Simulation summary

RbCuGe2 (P4_2/mmc) was studied in AM05 (remark: without LO-TO splitting), where its highest zone-center phonon equals 424 cm-1.
Be3Zn3Se4Te2 (P3m1) was studied in SevenNet-0 (machine-learned potential) (remark: without LO-TO splitting), where its highest zone-center phonon equals 510 cm-1.
Within DFT-r2SCAN, Na3CrCl6 (P-31c) (remark: without LO-TO splitting) is found to have a highest zone-center phonon of 349 cm-1.
PdCoIn4 (P4/mmm) was studied in PET-OMat-S (machine-learned potential) (remark: without LO-TO splitting), where its highest zone-center phonon equals 178 cm-1.
Within DFT-PBEsol, a sheet of NbS2 (+1% uniaxial strain in its plane, at right angles to a shortest lattice vector) (remark: without LO-TO splitting) is found to have a highest zone-center phonon of 402 cm-1.
Within DFT-PBEsol, PbSi4O9 (P-6c2) (remark: without LO-TO splitting) is found to have a highest zone-center phonon of 1136 cm-1.
Within DFT-HSE06, Sr2Se3 (P-1) (remark: without LO-TO splitting) is found to have a highest zone-center phonon of 165 cm-1.
Within PET-OMat-S (machine-learned potential), MoGa6 (Fm-3m) (remark: without LO-TO splitting) is found to have a highest zone-center phonon of 242 cm-1.